Calculated properties

The reaction GaBr2* + F* → Ga vacancy + GaFBr2(g) at a top Ga atom (originally bonded to 5 F) on 5-coordinated surface site of GaF3 (01-12) (2.01 nm² supercell) was studied in RPBE//r2SCAN+rVV10 (remark: not checked against measurements; a state may be metastable), where its E_des of the etch product equals 0.66 eV.

The reaction Hf(NMe2)3* + F* → Hf vacancy + HfF(NMe2)3(g) at a top Hf atom (originally bonded to 6 F; already out on the surface, 6.3 Å from its lattice site) on fluorinated monoclinic HfO2(-111), with 18.3 F per nm² (in a rebuilt form of the surface, 1.31 nm² cell) was studied in rev-vdW-DF2//r2SCAN+rVV10 (remark: not checked against measurements; the last uptake includes an O atom's return to its site; the surface has many rebuilt forms, and lower ones may exist; the surface is metastable, as it has a lower form), where its E_des of the etch product equals 2.28 eV.

The reaction Al(CF3COO)3* → Al vacancy + Al(CF3COO)3(g) at a top Al atom (originally bonded to 6 F) on (01-12) surface of α-AlF3 at its hexacoordinate site (1.92 nm² supercell) was studied in rev-vdW-DF2//r2SCAN+rVV10 (remark: not checked against measurements; a state may be metastable), where its E_des of the etch product equals 4.77 eV.

Within RPBE//r2SCAN+rVV10, the reaction Ni(Me2amd)2* → Ni vacancy + Ni(Me2amd)2(g) (Me2amd = N,N'-dimethylacetamidinate) at a top Ni atom (originally bonded to 5 F) on (110)-oriented NiF2 surface (1.20 nm² supercell) (remark: not checked against measurements; crowded by its periodic images) is found to have an E_des of the etch product of -0.16 eV.

Within RPBE//r2SCAN+rVV10, the reaction Cu(OH)2* → Cu vacancy + Cu(OH)2(g) at a top Cu atom (originally bonded to 4 Cl) on CuCl2(001) (1.67 nm² cell) (remark: not checked against measurements; a lower magnetic state may exist; a structure isn't fully relaxed; its electronic state is in doubt) is found to have an E_des of the etch product of 2.03 eV.

Within HSE06-D3(BJ)//r2SCAN+rVV10, the reaction Pb(NMe2)2* → Pb vacancy + Pb(NMe2)2(g) at a top Pb atom (originally bonded to 7 F) on (111) surface of β-PbF2 (1.35 nm² supercell) (remark: not checked against measurements; may include a rearrangement of the surface; the vacancy's form may be peculiar to r2SCAN+rVV10) is found to have an E_des of the etch product of 2.11 eV.

Within RPBE//r2SCAN+rVV10, the reaction Al(CF3COO)3* → Al vacancy + Al(CF3COO)3(g) at a top Al atom (originally bonded to 3 O and 3 F) on fluorinated alpha-Al2O3(0001), 15.3 F/nm² (1.37 nm² supercell) (remark: not checked against measurements) is found to have an E_des of the etch product of -0.35 eV.

Within RPBE//r2SCAN+rVV10, the reaction Mn(CF3COO)2* → Mn vacancy + Mn(CF3COO)2(g) at a top Mn atom (originally bonded to 5 Cl) on (10-14)-oriented MnCl2 surface (1.58 nm² supercell) (remark: not checked against measurements) is found to have an E_des of the etch product of 0.33 eV.

The reaction Hf(OCH3)* + 3 F* → HfF3(OCH3)(g) at the added Hf atom (originally bonded to 6 F) on HfF4(100) with one added HfF4 unit (1.52 nm² supercell) was studied in ωB97M-V//r2SCAN+rVV10 (remark: not checked against measurements), where its E_des of the etch product equals 2.54 eV.

Within RPBE//r2SCAN+rVV10, the reaction Sc(OiPr)3* → Sc vacancy + Sc(OiPr)3(g) at a top Sc atom (originally bonded to 5 F) on ScF3(100) at its fivefold site (1.62 nm² cell) (remark: not checked against measurements; a state may be metastable; includes a rearrangement of the surface; the vacancy's form may be peculiar to r2SCAN+rVV10) is found to have an E_des of the etch product of 2.53 eV.

The reaction Sn(Me2amd)3* + F* → Sn vacancy + SnF(Me2amd)3(g) (Me2amd = N,N'-dimethylacetamidinate) at a top Sn atom (originally bonded to 5 O and 1 F) on fluorinated rutile SnO2(110) slab with 9.3 surface F per nm² (1.29 nm² supercell) was studied in rev-vdW-DF2//r2SCAN+rVV10 (remark: not checked against measurements; a state may be metastable; crowded by its periodic images; sensitive to the slab's thickness), where its E_des of the etch product equals 2.86 eV.

The reaction Hf(HCOO)3* + F* → HfF(HCOO)3(g) at the added Hf atom (originally bonded to 6 F) on HfF4(100) with one added HfF4 unit (1.52 nm² supercell) was studied in RPBE//r2SCAN+rVV10 (remark: not checked against measurements), where its E_des of the etch product equals 0.69 eV.

Within rev-vdW-DF2//r2SCAN+rVV10, the reaction NiCl2(py)2* + 2 H* (on O) → Ni vacancy holding 2 H + NiCl2(py)2(g) (py = pyridine) at a top Ni atom (originally bonded to 5 O) on (100)-oriented NiO with a clean surface (1.38 nm² supercell) (remark: not checked against measurements; a structure isn't fully relaxed; another spin state is close in energy) is found to have an E_des of the etch product of 2.31 eV.

The reaction Mg(SCH3)2* → Mg vacancy + Mg(SCH3)2(g) at a top Mg atom (originally bonded to 5 Cl) on (10-14)-oriented MgCl2 surface (1.56 nm² supercell) was studied in RPBE//r2SCAN+rVV10 (remark: not checked against measurements), where its E_des of the etch product equals 1.89 eV.

Within r2SCAN+rVV10, the reaction Ga(en)* + 3 F* → Ga vacancy + GaF3(en)(g) (en = ethylenediamine) at a top Ga atom (originally bonded to 3 F and 2 O) on F-terminated β-Ga2O3(010) (11.6 F/nm²) (1.37 nm² supercell) (remark: not checked against measurements; the surface is metastable, as it has a lower form) is found to have an E_des of the etch product of 6.22 eV.

Within ωB97M-V//r2SCAN+rVV10, the reaction Mg(Me2amd)2* → Mg vacancy + Mg(Me2amd)2(g) (Me2amd = N,N'-dimethylacetamidinate) at a top Mg atom (originally bonded to 5 F) on (110)-oriented MgF2 surface (1.58 nm² supercell) (remark: not checked against measurements; a state may be metastable; crowded by its periodic images) is found to have an E_des of the etch product of 4.12 eV.

The reaction Sn(CF3COO)4* → Sn vacancy + Sn(CF3COO)4(g) at a top Sn atom (originally bonded to 6 F) on SnF4(001) (1.65 nm² cell) was studied in RPBE//r2SCAN+rVV10 (remark: not checked against measurements; a state may be metastable), where its E_des of the etch product equals -0.60 eV.

Within rev-vdW-DF2//r2SCAN+rVV10, the reaction HfBr4* → Hf vacancy + HfBr4(g) at a top Hf atom (originally bonded to 6 F) on a-HfOF2 (1.39 nm² supercell) (remark: not checked against measurements; a state may be metastable; one site of one small amorphous model) is found to have an E_des of the etch product of 1.47 eV.

Within ωB97M-V//r2SCAN+rVV10, the reaction Zn(Me2amd)* + F* → ZnF(Me2amd)(g) (Me2amd = N,N'-dimethylacetamidinate) at the added Zn atom (originally bonded to 5 F) on ZnF2(110) with one added ZnF2 unit (1.65 nm² cell) (remark: not checked against measurements) is found to have an E_des of the etch product of 2.87 eV.

The reaction Fe(CH3)2* + F* → Fe vacancy + FeF(CH3)2(g) at a top Fe atom (originally bonded to 5 F) on FeF3(01-12) at its fivefold site (1.33 nm² cell) was studied in rev-vdW-DF2//r2SCAN+rVV10 (remark: not checked against measurements; a state may be metastable; its electronic state is in doubt), where its E_des of the etch product equals 3.28 eV.

The reaction In(PEt3)* + 3 F* → In vacancy + InF3(PEt3)(g) at a top In atom (originally bonded to 3 O and 3 F) on fluorinated bixbyite In2O3(111), with 3.4 F per nm² (1.78 nm² cell) was studied in rev-vdW-DF2//r2SCAN+rVV10 (remark: not checked against measurements; a state may be metastable), where its E_des of the etch product equals 4.92 eV.

The reaction Co(N2H4)2* + 2 Cl* → CoCl2(N2H4)2(g) at the added Co atom (originally bonded to 4 Cl) on CoCl2(10-14) with one added CoCl2 unit (1.49 nm² supercell) was studied in RPBE//r2SCAN+rVV10 (remark: not checked against measurements; another spin state is close in energy; its electronic state is in doubt), where its E_des of the etch product equals 0.35 eV.

The reaction Zr(THF)2* + 4 F* → ZrF4(THF)2(g) at the added Zr atom (originally bonded to 6 F) on β-ZrF4(100) plus one ZrF4 formula unit (1.54 nm² supercell) was studied in r2SCAN+rVV10 (remark: not checked against measurements; a state may be metastable), where its E_des of the etch product equals 3.10 eV.

The reaction W(CO)5* → W(CO)5(g) at the added W atom (originally bonded to 4 W) on W(110) with an adatom (1.77 nm² supercell) was studied in rev-vdW-DF2//r2SCAN+rVV10 (remark: not checked against measurements; a state may be metastable), where its E_des of the etch product equals 5.98 eV.